reconstructed β-Si3N4(0001) without any termination, one impact of a neutral 5 eV Cl atom, incident along the normal, aimed at a point 0.1 Å from the highest Si atom, on a line that passes 0.10 Å from Si 0.6 Å below the top and 1.66 Å from N at the top, slab at 0 K, at the moment of the greatest force on the projectile
functional: RPBE on r²SCAN geometries
remark: not checked against measurements; one trajectory, not a mean
P.E. w.r.t. the resting slab and a non-interacting projectile: 3.39 eV

(100) surface of silicon, initially bare with p(2×2) buckled dimers, after addition of 13.5 fluorine atoms per square nanometer, one impact of a neutral 15 eV Ar atom, incident along the normal, aimed at a point 0.1 Å from the highest atom, which is F, on a line that passes 0.10 Å from F 1.0 Å above the top and 1.01 Å from Si 0.2 Å below the top, slab at 0 K, at the moment of the greatest force on the projectile
functional: PBEsol on r²SCAN geometries
remark: not checked against measurements; one trajectory, not a mean
P.E. w.r.t. the resting slab and a non-interacting projectile: 5.58 eV